DFT results

- Al2PN (space group P4/mmm): LDA calculated energy band gap 0.00 eV
- GeRhTe3 (space group R-3), sheet, 2 layers: HSE06+D3 calculated energy band gap 0.95 eV
- W2GeSi3 (space group Immm): LDA calculated energy band gap 0.00 eV
- CaMgAu5 (space group I-4m2): HSE12s calculated energy band gap 0.00 eV
- Rh3CoAl4 (space group P4/mmm): HSE06 calculated energy band gap 0.00 eV
- NbRu5Si4 (space group P4/mmm): HSE06 calculated energy band gap 0.00 eV
- Ba2AuS2Cl (space group C2/m): LDA (remark: doubtful: the cells may differ in a second way, such as a distortion that only some of them made, so their differences needn't come from the stated change) calculated energy band gap 2.57 eV
- RhCo (space group I4_1/amd), (110) face, 10.2 Å film: HSE12s calculated energy band gap 0.00 eV
- LaYCu4Si4 (space group Cmmm): HSE12s calculated energy band gap 0.00 eV
- BaMgAu2Al2 (space group P-3m1), (11-20) surface, 9.0 Å film: HSE06 calculated energy band gap 0.00 eV
- HfZrTiS4Se2 (space group Cm): HSE06+D3 calculated energy band gap 0.98 eV
- Nb5Mo4Al (space group P4/mmm), (110) face, 9.1 Å film: HSE03 calculated energy band gap 0.00 eV
- BeZnTe2, (010) film, about 8 Å thick ({11-20} on the underlying hexagonal axes), with S for the outermost Te: HSE06 calculated energy band gap 3.26 eV
- YGe3 (space group Cmcm), (110) face, 3.9 Å film: HSE06 calculated energy band gap 0.00 eV
- Zr4C2TeSe (space group P-6m2), (11-20) face, 8.7 Å film: HSEsol calculated energy band gap 0.00 eV
- Mg4ZnCdO6 (space group C2): PBEsol+D3(BJ) calculated energy band gap 1.95 eV
- AgAuPdSn (space group P3m1): HSE03 calculated energy band gap 0.00 eV
- TaCrN (space group P31m), (10-10) face, 17.5 Å film: HISS calculated energy band gap 0.00 eV
- Ba2La2Si3Ge (space group Cm): r²SCAN calculated energy band gap 0.00 eV
- SrCuGe (space group I41md): r2SCAN+D3(BJ) calculated energy band gap 0.00 eV
- alpha-quartz SiO2 (space group P3221), (0001) surface, 5.5 Å film: PBEsol+D3(BJ) calculated energy band gap 3.64 eV [measured: bulk SiO2 (quartz, P3121): band gap 9.0 eV (approximate)]
- InGaAl2P4 (space group I-42m), (100) face, 8.4 Å film: HSE06 calculated energy band gap 1.72 eV
- Zn2VO4 (space group C2/m), (100) surface, 15.2 Å film: optB88-vdW calculated energy band gap 0.00 eV
- Co5Cu (space group P-6m2), (11-20) face, 3.7 Å film: PBEsol calculated energy band gap 0.00 eV